Computed values

r²SCAN on r²SCAN+rVV10 geometries run on adsorbate-free Rh (111) facet, surface Rh atom (bonded to 9 Rh, and to C of the adsorbate; 0.1 Å above the adsorbate-free surface's top heavy atom) beside the adsorbed product of the step OMe* → O* + CH3* (earlier: OMe is adsorbed alone), coverage 1.01 × 10¹⁴ cm⁻² (remark: the product may have lower forms) finished: Bader charge of Rh (ground state) = 0.06 e, Bader charge of Rh (with the core hole, counting its charge) = -0.08 e